[WC] cubic Ga₃Ge in Pm3̄m (remark: doubtful): DOS near E_F (about ±0.2 eV) = 0.350 states/eV per atom, average electron speed at the Fermi level = 11.65 10⁵ m/s
[RPBE] orthorhombic AgAl in Pmmn, biaxial ε_∥ = +1.2%, (010) plane: total density of states (TDOS) at E_F = 0.256 states/eV per atom, energy relative to the unstrained structure = 1.094 meV/atom, direction-averaged in-plane stress σ_ip (positive for tension) = 0.909 GPa
[DFT-PBE] trigonal BeO₄Zn₃ in P3m1: electron effective mass = 0.25 m_0
[WC] rhombohedral AsBGaSb in R3m: calculated E_gap = 0.62 eV